{"compound": "aluminium nitride", "system": "antisite N on the Al sublattice (N(Al)), M_tot = 1 μ_B at q = +1, M_tot = 0 μ_B at q = 0", "method": "DD-r²SCAN", "ΔQ (+1/0) [amu^½ Å]": 1.97, "largest single-atom relaxation between charge states +1 and 0 [Å]": 0.45}
{"compound": "interstitial H near the interface of Si₃N₄ on the polar faces of Al₀.₂₅Ga₀.₇₅N", "system": "1.2 Å into the Al0.25Ga0.75N from interface 1, the metal face, (0001), of Al0.25Ga0.75N against Si3N4, bonded to 1 N at charge +1, bonded to 2 Al + 1 Ga at charge -1", "method": "HSE", "remark": "one site in one model; its depth differs with its charge; this method missed its lab check; includes rebonding", "ΔQ (+1/-1) [amu^½ Å]": 7.8}
{"compound": "beta-trisilicon tetranitride", "space_group": "P6₃/m", "system": "Zn substitutional on Si (Zn(Si)), M_tot = 1 μ_B at q = +1, M_tot = 2 μ_B at q = 0", "method": "HISS", "remark": "the spin is unsure", "ΔQ (+1/0) [amu^½ Å]": 4.03, "largest single-atom relaxation between charge states +1 and 0 [Å]": 0.74}
{"compound": "elemental silicon", "system": "Al–vacancy complex (Al(Si)–V(Si)), M_tot = 0 μ_B at q = +1, M_tot = 1 μ_B at q = 0", "method": "r²SCAN", "ΔQ (+1/0) [amu^½ Å]": 0.51, "largest single-atom relaxation between charge states +1 and 0 [Å]": 0.03}
{"compound": "baddeleyite-type hafnium(IV) oxide", "system": "interstitial Ta (Taᵢ), M_tot = 1 μ_B at q = 0, M_tot = 0 μ_B at q = -1", "method": "HSE", "ΔQ (0/-1) [amu^½ Å]": 2.12, "largest single-atom relaxation between charge states 0 and -1 [Å]": 0.10}
{"compound": "4H-SiC", "space_group": "P63mc", "system": "Ca on Si's site, on the quasi-cubic site of Si, net spin 1 μB at charge +1 and 2 μB at charge 0", "method": "r²SCAN", "remark": "the spin is unsure; may be a broken-symmetry spin state", "ΔQ (+1/0) [amu^½ Å]": 0.71, "largest single-atom relaxation between charge states +1 and 0 [Å]": 0.07}
{"compound": "gallium mononitride", "system": "Sn–vacancy complex (Sn(Ga)–V(N)), M_tot = 0 μ_B at q = +2, M_tot = 1 μ_B at q = +1", "method": "DD-r²SCAN", "ΔQ (+2/+1) [amu^½ Å]": 3.08, "largest single-atom relaxation between charge states +2 and +1 [Å]": 0.19}
{"compound": "Si2N2O", "space_group": "Cmc21", "system": "vacancy of O, net spin 0 μB at charge +2 and 1 μB at charge +1", "method": "r²SCAN", "remark": "one charge is never the lowest (negative U)", "ΔQ (+2/+1) [amu^½ Å]": 4.23, "largest single-atom relaxation between charge states +2 and +1 [Å]": 0.51}
{"compound": "magnesium monoxide", "system": "S substitutional on O (S(O)), M_tot = 0 μ_B at q = +4, M_tot = 1 μ_B at q = +3", "method": "HSE", "remark": "one charge is never the lowest (negative U); an unsure charge correction", "ΔQ (+4/+3) [amu^½ Å]": 7.93, "largest single-atom relaxation between charge states +4 and +3 [Å]": 1.03}
{"compound": "gallium monophosphide", "system": "Ru substitutional on Ga (Ru(Ga)), M_tot = 2 μ_B at q = -1, M_tot = 3 μ_B at q = -2", "method": "DD-r²SCAN", "remark": "the spin is unsure", "ΔQ (-1/-2) [amu^½ Å]": 1.86, "largest single-atom relaxation between charge states -1 and -2 [Å]": 0.11}
{"compound": "indium gallium zinc oxide", "space_group": "P2/m", "system": "S substitutional on O (S(O)), cation-ordered model, O sublattice site surrounded by 1 Ga + 3 In at 2.15 Å on average, spin moment 1 μB at charge +1 and 0 μB at charge 0, higher-energy local minimum at charge +1", "method": "HSE", "remark": "one charge is never the lowest (negative U)", "ΔQ (+1/0) [amu^½ Å]": 2.91, "largest single-atom relaxation between charge states +1 and 0 [Å]": 0.26}
{"compound": "quartz (silicon(IV) oxide)", "space_group": "P3₂21", "system": "Si vacancy (V(Si)), spin-polarized, total moment 0 μB at charge state 0 and 1 μB at charge state -1, not the lowest-energy structure but a metastable one at charge state 0", "method": "DD-r²SCAN", "remark": "may be a broken-symmetry spin state; one charge is never the lowest (negative U)", "ΔQ (0/-1) [amu^½ Å]": 12.68, "largest single-atom relaxation between charge states 0 and -1 [Å]": 0.76}
{"compound": "bixbyite diindium trioxide", "space_group": "Ia-3", "system": "Ni substitutional on In (Ni(In)), In site surrounded by 6 O atoms averaging 2.18 Å away, m_tot(q = 0) = 1 μB, m_tot(q = -1) = 2 μB", "method": "HSE", "ΔQ (0/-1) [amu^½ Å]": 2.32, "largest single-atom relaxation between charge states 0 and -1 [Å]": 0.20}
{"compound": "O_3≡Si• defect near the SiO₂/Si(111) interface (model 2)", "system": "a-SiO₂ side of interface 1, d = 1.2 Å", "method": "HSE", "remark": "one site in one model; this method missed its lab check; includes rebonding", "ΔQ (+1/0) [amu^½ Å]": 9.5}
{"compound": "an O vacancy near the interface of Al2O3 on cation-terminated In0.5Ga0.5As(001)", "system": "3.3 Å into the amorphous Al2O3 from interface 2, the lower cation-terminated (001) face of In0.5Ga0.5As against Al2O3, at a site bonded to 3 Al", "method": "HSE", "remark": "one site in one model; a metastable level; this method missed its lab check; includes rebonding", "ΔQ (+1/0) [amu^½ Å]": 7.9}
{"compound": "beta-gallium sesquioxide", "system": "O vacancy (V(O)), O site type: 4 × Ga at mean 2.01 Å, spin polarization 0 μB at q = +2 and 1 μB at q = +1, metastable minimum used for q = +1", "method": "r²SCAN", "remark": "one charge is never the lowest (negative U)", "ΔQ (+2/+1) [amu^½ Å]": 2.49, "largest single-atom relaxation between charge states +2 and +1 [Å]": 0.14}
{"compound": "indium monophosphide", "system": "Li substitutional on In (Li(In)), M_tot = 0 μ_B at q = 0, M_tot = 1 μ_B at q = -1", "method": "HSE", "ΔQ (0/-1) [amu^½ Å]": 11.69, "largest single-atom relaxation between charge states 0 and -1 [Å]": 0.98}
{"compound": "CuAu-I ordered InGaAs2", "space_group": "P-4m2", "system": "Ir on Ga's site, net spin 1 μB at charge +1 and 2 μB at charge 0", "method": "r²SCAN", "remark": "the spin is unsure; one charge would lose its carrier to a band", "ΔQ (+1/0) [amu^½ Å]": 2.60, "largest single-atom relaxation between charge states +1 and 0 [Å]": 0.10}
{"compound": "monoclinic zirconium(IV) oxide", "space_group": "P2₁/c", "system": "Ge substitutional on Zr (Ge(Zr)), M_tot = 1 μ_B at q = -1, M_tot = 0 μ_B at q = -2", "method": "HISS", "remark": "one charge is never the lowest (negative U)", "ΔQ (-1/-2) [amu^½ Å]": 1.89, "largest single-atom relaxation between charge states -1 and -2 [Å]": 0.14}
{"compound": "zinc-blende SiGe", "space_group": "F-43m", "system": "interstitial Si, an ordered alloy, net spin 0 μB at charge +2 and 1 μB at charge +1", "method": "HISS", "remark": "it has rearranged away from the named sites; one charge is never the lowest (negative U)", "ΔQ (+2/+1) [amu^½ Å]": 7.79, "largest single-atom relaxation between charge states +2 and +1 [Å]": 0.70}
{"compound": "germanium", "system": "Ga–vacancy complex (Ga(Ge)–V(Ge)), M_tot = 0 μ_B at q = -1, M_tot = 1 μ_B at q = -2", "method": "HSE", "remark": "the spin is unsure; depends on the cell's size", "ΔQ (-1/-2) [amu^½ Å]": 2.34, "largest single-atom relaxation between charge states -1 and -2 [Å]": 0.11}
{"compound": "interstitial H near the SiO₂/Si₀.₇₅Ge₀.₂₅(001) interface, with the Si₀.₇₅Ge₀.₂₅ strained to Si", "system": "5.4 Å deep in the amorphous SiO₂ measured from interface #1, number of bonds: 1 to O for charge +1 e, 1 to Si for charge -1 e", "method": "HSE", "remark": "one site in one model; a metastable level; its depth differs with its charge; this method missed its lab check; includes rebonding", "ΔQ (0/-1) [amu^½ Å]": 5.5}
{"compound": "α-aluminum(III) oxide", "space_group": "R-3c", "system": "Ca substitutional on Al (Ca(Al)), M_tot = 1 μ_B at q = 0, M_tot = 0 μ_B at q = -1", "method": "HISS", "ΔQ (0/-1) [amu^½ Å]": 1.75, "largest single-atom relaxation between charge states 0 and -1 [Å]": 0.17}
{"compound": "zinc monoxide", "system": "Rh substitutional on Zn (Rh(Zn)), M_tot = 2 μ_B at q = +1, M_tot = 3 μ_B at q = 0", "method": "r²SCAN", "ΔQ (+1/0) [amu^½ Å]": 6.44, "largest single-atom relaxation between charge states +1 and 0 [Å]": 0.80}